## α-Mg3Bi2 (space group P-3m1)
r²SCAN+rVV10 results
ΔH_f: -0.3 eV atom⁻¹
experiment: formation enthalpy -126.8 kJ/mol

## La2O7Sc2Sr (space group I4/mmm)
PBE0 results
ΔH_f: -3.5 eV atom⁻¹

## As2BaFeTi (space group I-4m2)
r2SCAN results
ΔH_f: -1.0 eV atom⁻¹

## As2Te (space group P2/c)
r²SCAN+D4 results
ΔH_f: 0.1 eV atom⁻¹

## AsLiMn (space group P4/nmm)
r2SCAN results
ΔH_f: -0.7 eV atom⁻¹

## Na2ZnSe2 (space group Ibam)
HSE06 results
ΔH_f: -1.1 eV atom⁻¹

## K2O7S2 (space group C2)
PBE results
ΔH_f: -1.7 eV atom⁻¹
experiment: K2O7S2 (monoclinic, C2/c): formation enthalpy -1984.5 kJ/mol (298 K)

## BCoTi (space group Pnma)
r2SCAN results
ΔH_f: -0.6 eV atom⁻¹